Formula & Symmetry & Functional & Electrical resistivity at 300 K [micro-ohm cm] \\
\hline
tetragonal Nb$_{4}$C$_{3}$ & I4/mmm & DFT-PBEsol & 43.7 \\